Calculated properties

| Formula | Symmetry | Method | Formation energy per atom [eV/atom] |
|---|---|---|---|
| W2Re2C3 | R-3m | r²SCAN | -0.06 |
| stibnite-type BiSbSe3 | - | r2SCAN+rVV10 | -0.36 |
| CuO4Sr2 | I4/mmm | r2SCAN+rVV10 | -2.09 |
| Na2NiO4Si | Pc | r2SCAN+U | -2.21 |
| Br8PdPt | I-4 | r2SCAN+rVV10 | -0.30 |
| BeLi2O2 | P3_221 | r²SCAN | -2.27 |
| CaFeIO6 | P312 | r²SCAN | -1.47 |
| LuScIrPt | F-43m | PBE | -1.05 |